Calculated properties

The (0 0 1) surface plane of α-cesium perrhenate (I41/amd) (11.0-Å-thick slab) was studied in PBEsol, where its E_surf equals 0.1 J m⁻².
Within r²SCAN+D3(BJ), a sheet of CuTeSeCl (P21/c) (3 layers) is found to have an ionisation energy of 5.4 eV.
Within r2SCAN, Li substituting for Hg (site 2 of 2) in Hg2GeSe4 (I-4) (1 in 10) is found to have a lattice constant a of 5.739 Å, a cell length c of 11.41 Å, a ⟨d⟩ from the doped site to its 4 NNs of 2.572 Å and a ΔV_atom/V_atom of -1.335 %.
The (1 1 0) surface plane of vanadium monosulfide (Pnma) (4.1-Å-thick slab) was studied in PBEsol, where its density of states within about 0.2 eV of the Fermi energy equals 0.664 states/eV per atom.
TiCrP8 (C2) was studied in MACE-MPA-0 (machine-learned potential), where its average volume per atom equals 16 Å^3/atom.
Within optB86b-vdW, a (101)-oriented slab of NbRh (with a thickness of about 11 Å) is found to have a density of states within about 0.2 eV of the Fermi energy of 0.742 states/eV per atom.
Within r2SCAN, Sb_Ta in Ba2O6RuTa (Fm-3m) (1 out of 4) (remark: doubtful) is found to have an energy of substitution of 6.6 eV.
Within HSE12s, the (11-20) surface plane of F6KRh (R-3) (7.5-Å-thick slab) is found to have a CBM depth below vacuum of 7.9 eV.
Within PET-OMat-S (machine-learned potential), Ba2CdP2 (Ibam) is found to have a formation enthalpy of -0.8 eV/atom.
The (1 0 0) surface plane of Ge3LaRu (I4mm) (6.6-Å-thick slab) was studied in SG4 (remark: doubtful: it includes the strain energy of another functional's geometry), where its E_surf equals 1.3 J m⁻².
Within HSE06, V_Co⁰ (site 1 of 3) in Co4MoNb (R-3m) (36 atoms/cell) is found to have a density of states within about 0.4 eV of the Fermi energy of 0.518 states/eV per atom, a spin polarization near the Fermi level of 6.91 %, a total spin magnetic moment of the cell of 47.9 μ_B and a maximum site-projected spin moment of 2.133 μ_B.
The (0 0 1) surface plane of AgIn4 (I4/m) (9.8-Å-thick slab) was studied in r2SCAN (remark: doubtful: the cells may differ in a second way, such as a distortion that only some of them made, so their differences needn't come from the stated change), where its E_surf equals 0.3 J m⁻².
Within PBEsol, V_O⁰ in LuO6Ra2Sb (Fm-3m) (30 atoms/cell) is found to have a mean radial shift ⟨Δr⟩ of the defect's first neighbours (negative if inward) of -0.011 Å and a largest displacement magnitude among host-lattice atoms of 0.145 Å.
PdSiSr (P213) was studied in SCAN+rVV10, where its density of states within about 0.4 eV of the Fermi energy equals 0.277 states/eV per atom.
Se_Br (next to 2 Ge and 1 Mn) in Br6GeMn2 (C2/m) (1 out of 24) was studied in rVV10, where its total spin magnetic moment of the cell equals 39 μ_B and its maximum site-projected spin moment equals 4.506 μ_B.
Within HSE06, the (010) surface of Sr2IrAuIn4 (Amm2) (4.5 Å film) is found to have a work function of 3.2 eV.